Computed values

GeSi3H, free-standing 2D crystal, F substituted for the outermost H atoms by DFT-PBEsol → electron affinity χ 6.4 eV
YNbO4 (yttrium orthoniobate) (#13), (001) face, 10.5 Å thick by HSE06@PBE → electron affinity χ 2.8 eV
MgCaS2 (11-20) surface (#166), 3.8 Å thick by DFT-PBEsol → electron affinity χ 2.4 eV
ZrTiO4 (zirconium titanate) (#13), (001) face, 10.2 Å thick by DFT-PBE → electron affinity χ 3.6 eV